First-principles data

Formula; Case; Method; Remark; Result
OH-terminated amorphous Al₂O₃ (7.2 OH nm⁻²); "reaction [CH3O3S]* + MoCl5 → Cl* + [CH3O3S]MoCl4 at a full inhibitor layer of methanesulfonic acid (bound by MeSO3H + OH* → CH3SO3* + H2O; 3.6 per nm²), cell footprint 1.11 nm²"; r2SCAN+rVV10; "not checked against measurements; from a constrained structure, not a true saddle; one patch of a glass that a learned potential made; the slab has a lower form; the true top may be higher"; "apparent barrier (transition state vs. separated reactants) 0.18 eV; barrier height measured from the adsorbed state 1.33 eV"
bare Ru(0001); "reaction HfCp(NMe2)3 → C11H22HfN3* + H* (by C-H scission; HfCp(NMe2)3 = (cyclopentadienyl)tris(dimethylamido)hafnium) at a full inhibitor layer of butanethiol (bound by BuSH → C4H9S* + ½ H2; 5.7 per nm²), 1.57 nm² cell"; optB88-vdW//r2SCAN+rVV10; "not checked against measurements; a surface atom is drawn up, over an unknown barrier; from a constrained structure, not a true saddle; the inhibitors move aside, over an unknown barrier"; "apparent barrier (transition state vs. separated reactants) 5.16 eV; barrier height measured from the adsorbed state 6.07 eV; ΔE‡ shift of the TS level by the inhibitor (inhibited − uninhibited, best site on each) 7.34 eV"
fluorosilicate glass (SiOF) with 7% F (modelled as Si36F8O68); reaction Si-F + H2 → Si-H + HF of one molecule with one Si-F bond, at one 1.58 Å bond picked as typical, with the attacked Si bonded to F at 1.58, O at 1.60, O at 1.61 and O at 1.61 Å, and the leaving F to 1 Si; r2SCAN on r2SCAN+rVV10 geometries; "barely checked against measurements; the glass is a bond-switching model; probably about 0.2 eV too low, to judge by coupled cluster on molecules"; "E(TS) − E(free molecule) − E(empty glass) 2.67 eV; Ea (from the molecule's lowest state next to the bond) 2.69 eV"
OH-terminated amorphous HfO₂ (6.7 OH nm⁻²); "reaction O-H* + Hf(NMe2)4 → O-Hf(NMe2)3* + HNMe2 (Hf(NMe2)4 = tetrakis(dimethylamido)hafnium) at a full inhibitor layer of butanethiol (bound by BuSH + OH* → C4H9S* + H2O; 3.3 per nm²), less one molecule per cell,, cell footprint 1.19 nm²"; rev-vdW-DF2//r2SCAN+rVV10; "not checked against measurements; an unconfirmed saddle; one patch of a glass that a learned potential made"; "apparent barrier (transition state vs. separated reactants) -0.80 eV; ΔE‡ shift of the TS level by the inhibitor (inhibited − uninhibited, best site on each) 0.87 eV"